Computed values

| formula | symmetry | system | method | remark | result |
|---|---|---|---|---|---|
| barium titanium oxide Ba$_{3}$Ti$_{2}$O$_{6}$ | I4/mmm | oxygen self-interstitial (O$_{\mathrm{i}}$) | r2SCAN | in a cell of 22 atoms | binding energy for single-O insertion 6.17 eV; relaxation volume Ω$_{rel}$ of an interstitial oxygen atom -0.2 Å^3 |
| Ruddlesden-Popper Sr$_{3}$Fe$_{2}$O$_{6}$ | I4/mmm | oxygen self-interstitial (O$_{\mathrm{i}}$) | r²SCAN+U | may include the filling of a band | binding energy for single-O insertion 0.30 eV |
| titanium gallium aluminum germanide Ti$_{4}$Ga$_{2}$AlGe$_{5}$ | I-4m2 | interstitial oxygen atom (O$_{\mathrm{i}}$) | PBEsol | - | binding energy for single-O insertion 2.28 eV; relaxation volume Ω$_{rel}$ of an interstitial oxygen atom 10.1 Å^3; O-induced change in net cell magnetic moment (one atom added) 0.00 μB |
| titanium silicide Ti$_{5}$Si$_{4}$ | P4$_{1}$2$_{1}$2 | interstitial oxygen atom (O$_{\mathrm{i}}$) | r2SCAN | - | binding energy for single-O insertion 2.83 eV; relaxation volume Ω$_{rel}$ of an interstitial oxygen atom 6.2 Å^3; O-induced change in net cell magnetic moment (one atom added) 0.00 μB |
| cobalt carbodiimide | P6$_{3}$/mmc | interstitial oxygen atom (O$_{\mathrm{i}}$) | r2SCAN | with a doubt in its output | binding energy for single-O insertion -0.60 eV |
| Ca$_{3}$Pt$_{3}$Ga intermetallic | Cmcm | interstitial oxygen atom (O$_{\mathrm{i}}$) | r2SCAN | - | binding energy for single-O insertion 4.08 eV; relaxation volume Ω$_{rel}$ of an interstitial oxygen atom 8.4 Å^3; O-induced change in net cell magnetic moment (one atom added) 0.00 μB |
| Pd$_{6}$Al$_{5}$ intermetallic | Immm | interstitial oxygen atom (O$_{\mathrm{i}}$) | revTPSS | - | binding energy for single-O insertion 3.19 eV; relaxation volume Ω$_{rel}$ of an interstitial oxygen atom 3.1 Å^3; O-induced change in net cell magnetic moment (one atom added) 0.00 μB |
| hafnium indium nitride Hf$_{2}$InN | P6$_{3}$/mmc | interstitial oxygen atom (O$_{\mathrm{i}}$) | r2SCAN | - | binding energy for single-O insertion 3.19 eV; relaxation volume Ω$_{rel}$ of an interstitial oxygen atom 10.4 Å^3; O-induced change in net cell magnetic moment (one atom added) 0.00 μB |
| mercury cadmium telluride Hg$_{2}$CdTe$_{3}$ | Cc | interstitial oxygen atom (O$_{\mathrm{i}}$) | r²SCAN+rVV10 | - | binding energy for single-O insertion 0.30 eV; relaxation volume Ω$_{rel}$ of an interstitial oxygen atom 7.4 Å^3; O-induced change in net cell magnetic moment (one atom added) 0.00 μB |
| bismuth indium telluride BiIn$_{3}$Te$_{2}$ | I4/mmm | interstitial oxygen atom (O$_{\mathrm{i}}$) | r²SCAN+rVV10 | - | binding energy for single-O insertion 1.49 eV; relaxation volume Ω$_{rel}$ of an interstitial oxygen atom 10.7 Å^3; O-induced change in net cell magnetic moment (one atom added) 0.00 μB |
| yttrium zirconium nitride Y$_{5}$ZrN$_{6}$ | C2/m | interstitial oxygen atom (O$_{\mathrm{i}}$) | r2SCAN | - | binding energy for single-O insertion 1.94 eV; relaxation volume Ω$_{rel}$ of an interstitial oxygen atom 14.2 Å^3; O-induced change in net cell magnetic moment (one atom added) 0.00 μB |
| NaLi$_{2}$In$_{6}$ intermetallic | Immm | interstitial oxygen atom (O$_{\mathrm{i}}$) | r2SCAN | - | binding energy for single-O insertion 2.88 eV; relaxation volume Ω$_{rel}$ of an interstitial oxygen atom 6.8 Å^3; O-induced change in net cell magnetic moment (one atom added) 0.00 μB |
| hafnium tantalum carbide HfTa$_{2}$C$_{2}$ | Immm | interstitial oxygen atom (O$_{\mathrm{i}}$) | r2SCAN | - | binding energy for single-O insertion 4.03 eV; relaxation volume Ω$_{rel}$ of an interstitial oxygen atom -0.1 Å^3; O-induced change in net cell magnetic moment (one atom added) 0.00 μB |
| Fe21Al2B6 | Fm-3m | interstitial O | r2SCAN | - | binding energy for single-O insertion 1.69 eV; relaxation volume Ω$_{rel}$ of an interstitial oxygen atom 8.9 Å^3; O-induced change in net cell magnetic moment (one atom added) 2.04 μB |
| CrB-type ScSi | Cmcm | interstitial O | revTPSS | - | binding energy for single-O insertion 3.54 eV; relaxation volume Ω$_{rel}$ of an interstitial oxygen atom 5.5 Å^3; O-induced change in net cell magnetic moment (one atom added) 0.00 μB |
| HgSn$_{3}$SbP | P2$_{1}$/m | interstitial oxygen atom (O$_{\mathrm{i}}$) | r²SCAN+rVV10 | - | binding energy for single-O insertion 2.20 eV; relaxation volume Ω$_{rel}$ of an interstitial oxygen atom 14.8 Å^3; O-induced change in net cell magnetic moment (one atom added) 0.00 μB |